compound & symmetry & system & method & remark & result \\
\hline
HfO$_2$/SiO$_2$ gate stack on Si$_{0.75}$Ge$_{0.25}$(001) biaxially strained to Si & - & Ge atom (bonded to 2 Si at 2.33 to 2.35 Å, 1 Ge at 2.42 Å and 1 Sb at 2.60 Å; bonded to the added Sb; 1.9 Å into the Si0.75Ge0.25 from the Si0.75Ge0.25/SiO2 interface at the channel's lower face) at a Si dangling bond (backed by two Ge and one Si) with Sb in place of the Si (charge 0; 0.2 Å into the Si0.75Ge0.25 from the Si0.75Ge0.25/SiO2 interface at the channel's lower face) in a stack & PBEsol ΔSCF on HSE06 geometries & atoms' shifts narrowly missed their lab check; one small model of the interface; the alloy is an ordered stand-in & Ge 2p binding energy shift with respect to the same atom without the defect 0.06 eV; ΔE$_B$^initial(Ge 2p) vs. the same atom without the defect 0.09 eV; core-hole screening contribution to the Ge 2p shift with respect to the same atom in the absence of the defect -0.03 eV \\
aluminum nitride AlN & - & Ge replacing Al next to Zr replacing Al, charge 0, atom: Ge with 3 N at 1.96 to 1.98 Å, part of the defect & PBEsol ΔSCF on r2SCAN geometries & such values missed their lab check & Ge 2p BE shift referenced to the germanium-on-aluminum defect with charge +1 -1.71 eV \\
SiO$_2$/Si$_{0.75}$Ge$_{0.25}$(001) system with the in-plane lattice parameter fixed to that of Si & - & Ge atom (bonded to 3 Si at 2.42 to 2.59 Å and 1 Ge at 2.43 Å; 3.6 Å from the defect's centre; 6.5 Å into the Si0.75Ge0.25 from the other interface) at a Si vacancy (charge -1; spin moment 1 μB; 8.9 Å into the Si0.75Ge0.25 from the interface) in a stack & HSE06 ΔSCF & atoms' shifts narrowly missed their lab check; one small model of the interface; the alloy is an ordered stand-in; the mean of any spin-split line & Ge 2p binding energy shift with respect to the same atom without the defect -0.53 eV \\
A-La$_2$O$_3$ & - & Ge replacing La next to Y replacing La, charge +1, atom: Ge with 4 O at 1.76 to 1.81 Å, part of the defect & PBEsol ΔSCF on r2SCAN geometries & such values missed their lab check & Ge 2p BE shift referenced to the germanium-on-lanthanum defect with charge +1 -0.06 eV \\
alpha-Al$_2$O$_3$ & No. 167 & Ga replacing Al next to Ge replacing Al, charge -1, atom: Ge with 6 O at 2.07 to 2.30 Å, part of the defect & PBEsol ΔSCF on r2SCAN geometries & such values missed their lab check & Ge 2p BE shift referenced to the germanium-on-aluminum defect with charge +1 -2.93 eV \\
pseudomorphic Si0.75Ge0.25 on Si(001) & - & Ge atom (bonded to 4 Si at 2.39 to 2.40 Å; 3.8 Å from the defect's centre; 6.2 Å into the Si0.75Ge0.25 from the other interface) at a Ge vacancy (charge 0; 7.6 Å into the Si0.75Ge0.25 from the interface) in a stack & HSE06 ΔSCF & atoms' shifts narrowly missed their lab check; one small model of the interface & Ge 2p binding energy shift with respect to the same atom without the defect -0.10 eV \\
GeO$_2$ on (001)-oriented Ge & - & Ge atom (bonded to 1 H at 1.51 Å, 1 O at 1.78 Å and 2 Ge at 2.41 to 2.42 Å; bonded to the added H; 1.0 Å into the Ge from the interface) at interstitial H (charge -1; 0.1 Å into the amorphous GeO2 from the interface) in a stack & PBEsol ΔSCF on HSE06 geometries & atoms' shifts narrowly missed their lab check; one small model of the interface; includes a wider rearrangement of the stack; atoms move off their sites & ΔE$_B$(Ge 2p) referenced to the mean E$_B$ inside the Ge without the defect 0.03 eV; Ge 2p core-level shift in the initial-state approximation, relative to the average for atoms inside the germanium in the absence of the defect -0.46 eV; final-state shift ΔE$_{FS}$(Ge 2p) from the mean line inside defect-free Ge 0.49 eV \\
gallium nitride GaN & - & Al replacing Ga next to Ge replacing Ga, charge +1, atom: Ge with 4 N at 1.88 to 1.89 Å, part of the defect & r2SCAN ΔSCF & such values missed their lab check & Ge 2p BE shift referenced to the germanium-on-gallium defect with charge +1 0.00 eV; Ge 2p initial-state CLS vs. Ge_Ga (q = +1) -0.01 eV; final-state component of the Ge 2p CLS (vs. Ge_Ga with q = +1) 0.01 eV \\
coherent Si$_{0.5}$Ge$_{0.5}$/Si(001) heterostructure with Si$_{0.5}$Ge$_{0.5}$ strained to the substrate & - & Ge atom (bonded to 4 Si at 2.38 to 2.40 Å; 2.6 Å from the defect's centre; 7.7 Å into the Si0.5Ge0.5 from the other interface) at interstitial H (charge -1; 7.5 Å into the Si0.5Ge0.5 from the interface) in a stack & HSE06 ΔSCF & atoms' shifts narrowly missed their lab check; one small model of the interface & ΔBE(Ge 2p) vs. the interior average of defect-free Si$_{0.5}$Ge$_{0.5}$ -0.34 eV \\
Ge & - & substitutional Sb atom next to an O interstitial, at the measured lattice, charge +1, atom: Ge with 1 O at 1.79 Å, 2 Ge at 2.41 to 2.42 Å and 1 Sb at 2.60 Å, 1.8 Å from the defect & PBEsol ΔSCF on r2SCAN geometries & such values missed their lab check; one k-point can split like atoms by about 0.3 eV; it made Ge-O's shifts about four times too small & Ge 2p core-electron binding energy shift (ΔCEBE) relative to the pristine lattice 0.59 eV \\
m-ZrO$_2$ & - & Ga replacing Zr next to Ge replacing Zr, charge -1, atom: Ge with 6 O at 1.87 to 2.28 Å, part of the defect & HSE06 ΔSCF on r2SCAN geometries & such values missed their lab check & Ge 2p BE shift referenced to the germanium-on-zirconium defect with charge 0 -0.24 eV \\
cubic Y$_2$O$_3$ & - & Ge replacing Y next to Si replacing Y, charge -2, on the Y site with 6 O at 2.25 to 2.33 Å, atom: Ge with 2 O at 1.95 to 1.97 Å and 1 Si at 2.58 Å, part of the defect & HSE06 ΔSCF on r2SCAN geometries & such values missed their lab check & Ge 2p BE shift referenced to the germanium-on-yttrium defect with charge +1 -2.91 eV \\